Crystal & Space group & System & Method & Remark & Result \\
\hline
α-Al$_2$O$_3$ & - & Tc incorporated on the Al sublattice, charge +3, spin 1/2, about C1 symmetry, nucleus: O with 1 Tc at 1.84 Å and 3 Al at 1.93 to 2.16 Å, 1.84 Å from the atom with the most spin & PBEsol on HSE06 geometries & - & ¹⁷O hyperfine coupling (A$_{xx}$ + A$_{yy}$ + A$_{zz}$)/3 -1.08 MHz; A$_{dip}$(¹⁷O) (A∥ = A$_{iso}$ + 2A_dip) -14.6 MHz; quadrupolar coupling constant χ of oxygen-17 -2.47 MHz; net unpaired spin inside the atomic Voronoi polyhedron 0.081 electrons \\
monoclinic ZrO2 & P21/c & La on Zr's site next to Ta on Zr's site, charge +1, spin 1/2, about C1 symmetry, nucleus: O with 1 O at 2.09 Å, 1 Ta at 2.12 Å and 3 Zr at 2.22 to 2.71 Å, with the most spin & HSE06 hybrid DFT & a lower, rearranged state exists & ¹⁷O hyperfine coupling (A$_{xx}$ + A$_{yy}$ + A$_{zz}$)/3 -67.4 MHz; A$_{dip}$(¹⁷O) (A∥ = A$_{iso}$ + 2A_dip) -91.3 MHz; quadrupolar coupling constant χ of oxygen-17 -8.42 MHz; EFG asymmetry parameter η 0.16; net unpaired spin inside the atomic Voronoi polyhedron 0.564 electrons; net s-electron spin within the atom's projector augmented-wave sphere 0.012 electrons \\
HfO2 & Pca21 & La on Hf's site, charge +1, spin 1, about C1 symmetry, nucleus: O with 2 Hf at 2.02 to 2.13 Å, 1 O at 2.29 Å and 1 La at 2.49 Å, 2.29 Å from the atom with the most spin & PBEsol on HSE06 geometries & a lower, rearranged state exists; the defect's images may have set the spin's place; the electron may be partly the host's own & ¹⁷O hyperfine coupling (A$_{xx}$ + A$_{yy}$ + A$_{zz}$)/3 -14.1 MHz; A$_{dip}$(¹⁷O) (A∥ = A$_{iso}$ + 2A_dip) -26.4 MHz; quadrupolar coupling constant χ of oxygen-17 -5.11 MHz; net unpaired spin inside the atomic Voronoi polyhedron 0.344 electrons \\